DFT results

Calculations on Lu2O3 (space group Ia-3) with PBEsol (remark: doubtful) yield an a of 10.31 Å. As measured, it has a = 10.39 Å (D5_3 (bixbyite type), diffraction).
Calculations on SiGe5N8 (space group Pm) (+1.5% biaxial strain in the (001) plane) with r²SCAN yield an a of 8.082 Å, a unit-cell edge length b of 3.100 Å, a unit cell dimension c of 7.939 Å, a volumetric mass density of 4.879 g/cm3, a mean nearest-neighbour (NN) spacing of 1.815 Å and a smallest first-neighbour distance of silicon of 1.735 Å.
With PBEsol, we obtain for KLaZr2O6 (potassium lanthanum zirconium oxide) (space group Pmm2, #25) (at 8 GPa) an a of 4.019 Å, a unit-cell edge length b of 8.188 Å, a unit cell dimension c of 4.030 Å, a volumetric mass density of 5.715 g/cm3, a mean nearest-neighbour (NN) spacing of 2.161 Å and a smallest first-neighbour distance of potassium of 2.816 Å.
With PBE, we obtain for Sr2SbVO6 (space group Pm, #6) (uniaxial strain ε = +1% along [100]) an a of 3.922 Å, a unit-cell edge length b of 6.135 Å, a unit cell dimension c of 7.067 Å, a volumetric mass density of 4.507 g/cm3, a mean nearest-neighbour (NN) spacing of 1.997 Å and a smallest first-neighbour distance of strontium of 2.540 Å.
With PBEsol, we obtain for the Fe-Ni compound Fe3Ni2 (space group C2/m, #12) ((100)-plane biaxial strain: +2.4%) an a of 11.31 Å, a unit-cell edge length b of 4.068 Å, a unit cell dimension c of 2.481 Å and a volumetric mass density of 8.508 g/cm3.
With PBE, we obtain for the Y-Fe-Ga compound Y3Fe3Ga8 (space group Immm, #71) an a of 4.236 Å, a unit-cell edge length b of 9.250 Å and a unit cell dimension c of 12.50 Å.
Calculations on ordered MoSe1.5Te0.5 (space group P3m1, #156) (uniaxial strain ε = -0.5% along [11-20]) with PBE+D3(BJ) yield an a of 3.330 Å, a unit cell dimension c of 12.97 Å, a volumetric mass density of 7.439 g/cm3, a mean nearest-neighbour (NN) spacing of 2.560 Å, a smallest first-neighbour distance of selenium of 2.525 Å and a maximum first-shell bond length around selenium of 2.541 Å.
Calculations on Co2Ni3Si10 (cobalt nickel silicide) (space group Immm, #71) (uniaxial strain ε = +0.8% along [010]) with PBEsol yield an a of 3.768 Å, a unit-cell edge length b of 5.377 Å, a unit cell dimension c of 18.82 Å, a volumetric mass density of 5.005 g/cm3, a mean nearest-neighbour (NN) spacing of 2.300 Å and a smallest first-neighbour distance of silicon of 2.285 Å.
With PBE+U, we obtain for K5Mn3O6 (space group I-42d) an a of 8.685 Å and a unit cell dimension c of 14.35 Å.
Calculations on PbSi2C3 (space group P3m1, #156) (at 1.5 GPa) with PBEsol yield an a of 3.274 Å, a unit cell dimension c of 8.146 Å, a volumetric mass density of 6.574 g/cm3, a mean nearest-neighbour (NN) spacing of 1.923 Å, a smallest first-neighbour distance of carbon of 1.830 Å and a maximum first-shell bond length around carbon of 1.983 Å.
With PBE, we obtain for TiIrO3 (space group R3c) an a of 5.005 Å, a unit cell dimension c of 15.18 Å, a volumetric mass density of 8.714 g/cm3 and a mean nearest-neighbour (NN) spacing of 1.997 Å.
With PBE, we obtain for ordered InP0.25As0.5Sb0.25 (space group Amm2, #38) (uniaxial strain ε = -0.8% along [010]) an a of 4.414 Å, a unit-cell edge length b of 8.784 Å, a unit cell dimension c of 12.53 Å, a volumetric mass density of 5.207 g/cm3, a mean nearest-neighbour (NN) spacing of 2.652 Å and a smallest first-neighbour distance of indium of 2.612 Å.